DFT results

Crystal	Symmetry	System	Functional	Lattice strain perpendicular to the (0001) planes [%]
GaAl$_5$PAs$_5$	P3m1	(0001) in-plane biaxial strain of -1.5%	DFT (PBE)	1.180
Zr$_4$Al$_2$CN	P$\bar{3}$m1	(0001) in-plane biaxial strain of -1.2%	DFT (PBEsol)	0.982
NiFe	R$\bar{3}$m	(0001) in-plane biaxial strain of +1%	DFT (PBEsol)	-0.513
α-NaS	-	(0001) in-plane biaxial strain of +2.4%	DFT (PBE)	-0.702
MgZn$_2$O$_3$	P$\bar{3}$m1	(0001) in-plane biaxial strain of +4.5%	DFT (PBEsol)	-3.161
W$_2$Mo$_3$N$_5$	P$\bar{6}$m2	(0001) in-plane biaxial strain of -1.6%	DFT (PBEsol)	1.030
HfZrCN	R3m	(0001) in-plane biaxial strain of -1.6%	DFT (PBEsol)	1.018
YLiSi	P$\bar{6}$2m	(0001) in-plane biaxial strain of -3.6%	DFT (PBEsol)	2.320